First-principles data

CH2/a-SiO2 with 4.1 surface OH groups per nm², non-dissociative adsorption, θ = 0.69 nm⁻²; r2SCAN+rVV10 (remark: this method missed its lab check; one small patch, and a learned potential made the glass; the surface is metastable, as it has a lower form; at best metastable, as a reacted form is lower in r2SCAN+rVV10); ΔE_ads (negative means binding) -0.16 eV